DFT results

compound	space group	theory	result
InSbS<sub>2</sub>	R-3m	r2SCAN+rVV10	ω<sub>p</sub> 4.38 eV; v<sub>F</sub>,rms 11.0 ×10⁵ m/s; ρ·λ 28.2 ×10⁻¹⁶ Ω m²; lowest plasma frequency ω<sub>p</sub> 1.15 eV; plasma frequency along the direction where it is highest 5.30 eV; ρλ product along the best axis 19.3 ×10⁻¹⁶ Ω m²
intermetallic Ti<sub>8</sub>TaNb<sub>2</sub>	C2/m	r²SCAN	product of resistivity and electron mean free path along the least favourable axis 16.3 ×10⁻¹⁶ Ω m²; spin polarization of the current 3 %